Computed values

Sc6CoAl2 in P-62m, No. 189, (0001) slab, Sc3Co termination above Sc3Al2 by DFT (r2SCAN) => vacuum work function 2.95 eV
SrBi3 in Pm-3m, No. 221, (110) slab, a half layer of SrBi termination above 2 Bi by r²SCAN+rVV10 => vacuum work function 3.32 eV
BaPdSn3 in I4mm, No. 107, (001) slab, a half layer of Ba termination above Pd by DFT (r2SCAN) => vacuum work function 1.72 eV
Ti6InSn in Amm2, No. 38, (011) slab, Ti termination above In by DFT (r2SCAN) => vacuum work function 4.16 eV